First-principles data

| Compound | Symmetry | Method | Result |
|---|---|---|---|
| orthorhombic CaNaF3 | Pnma | HSE06 | calculated band gap 8.75 eV |
| monoclinic PbN3Cl | P21/m | r²SCAN shifted to the HSE06 gap | refractive index at 589 nm nearly normal to the ab plane 2.07; index of refraction along b at a wavelength of 589 nm 2.07; refractive index at 589 nm in a direction 5° from the a axis 2.92 |
| monoclinic NpTl2Cl6 | P21/c | r²SCAN+rVV10 shifted to the HSE06 gap | n∞ 1.90; high-frequency dielectric constant 3.61; refractive index at 589 nm 1.94; optical anisotropy Δn in the long-wavelength limit 0.008; birefringence at 589 nm 0.008; Abbe coefficient 30 |
| monoclinic Li2HgHF6 | C2/m | r²SCAN + spin-orbit coupling | Hg orbital magnetic moment (spin quantization axis along [0.57 0 1]) 0.064 μ_B; Hg orbital moment for magnetization along the b axis 0.064 μ_B |
| GaZrBr5 | C2/c | HSE06 | calculated Eg^dir 2.62 eV; bandgap calculated with spin–orbit coupling (SOC) 2.60 eV |
| orthorhombic NiCoSr | Imma | r2SCAN | N_4d(EF) of Sr in states/(eV·Sr atom) 0.30; N_3d(EF) of Ni in states/(eV·Ni atom) 0.29; N_3d(EF) of Co in states/(eV·Co atom) 0.74 |
| orthorhombic CuNi3Ca4 | Pmm2 | r2SCAN | free-carrier plasma energy without interband screening 2.94 eV; unscreened plasma energy (minimum over polarisation directions) 2.41 eV; energy of the lowest plasmon mode 7.25 eV; Q_LSP (−ε′/ε″) at 633 nm 0.14; αs (opaque sample) 45 %; visible transmittance T_vis at a film thickness of 10 nm 32 % |
| Ag3IrO4 | P4122 | r2SCAN | volume 13.5 Å3/atom |
| monoclinic AmCs2O2Cl4 | C2/m | r²SCAN+rVV10 | n-type DOS effective mass 13 m₀; CB effective density of states at 300 K 1.2e+21 cm⁻³; energy offset of the next same-spin conduction band 0.78 eV; exchange splitting between the conduction band minima of the two spin channels 0.89 eV; effective mass of holes 2.7 m₀; mdh* 1.8 m₀ |
| monoclinic TbPr2Rb3S6 | C2/m | r²SCAN+rVV10 | effective mass of holes in the b direction 0.68 m₀; a-axis hole effective mass 0.68 m₀; hole effective mass perpendicular to the ab plane 3.9 m₀ |
| monoclinic WMnSr2O6 | P21/c | r²SCAN+U | mh* (6° from c) 3.3 m₀; effective mass of holes in the b direction 6.5 m₀; hole effective mass at 6° from the normal to the bc plane 42 m₀ |
| cubic ZnRhNiMn | F-43m | r²SCAN + spin-orbit coupling | total spin magnetisation (μ₀M_spin) 1.02 T |